Calculated properties

Formula  Space group  Case  Method  Result
TiCuB  R3m  -  r²SCAN-L  calculated bandgap energy 0.00 eV
BaGdFe₄O₇  I-4  -  PBEsol  D(E) averaged from about 0.4 eV below to about 0.4 eV above EF 0.578 states/eV per atom; spin polarisation near the Fermi level -94.71 %; maximum site-projected spin moment 6.830 Bohr magnetons
VTi3Te8  R-3m  -  r²SCAN+rVV10  calculated bandgap energy 0.00 eV
TiMoTaC₃  P3m1  at 16 GPa  r²SCAN  lattice parameter a 3.057 Å; unit-cell parameter c 7.476 Å; density ρ 9.901 g/cm3; mean distance to the closest neighbouring atom 2.152 Å; shortest center-to-vertex distance in the Ti coordination polyhedron 2.128 Å; longest Ti–neighbour distance in the first coordination sphere 2.161 Å
BeZnPb₂As₄  I-42m  -  HLE17  D(E) averaged from about 0.2 eV below to about 0.2 eV above EF 0.054 states/eV per atom
Li₂AgAsSeS₃  Cm  -1.2% biaxial strain in the (100) plane  TASK  calculated direct band gap 2.370 eV
CsHfBr₃  P6₃/mmc  -  MACE-MPA-0 (machine-learned potential)  formation energy per atom -1.41 eV atom⁻¹
BrI  Cmcm  -2% biaxial strain in the (001) plane  LDA  CBM effective mass 0.88 m0